compound  case  method  remark  recoil ejection threshold [eV]  threshold recoil energy divided by the unrelaxed removal energy
β-Si3N4 (10-10), starting from the bare surface, with 3 O in place of 2 N at 0.8 per nm²  recoil ejection of O from the surface, outermost O atom with 2 O-Si bonds to the surface, recoil along the outward surface normal, 1.32 nm² cell, 0 K  r²SCAN molecular dynamics  not checked against measurements  9.20  1.10